- lanthanum monofluoride (LaF) [C2]: r2SCAN (remark: the magnetic order is undecided) net magnetic moment 0.01 μB per atom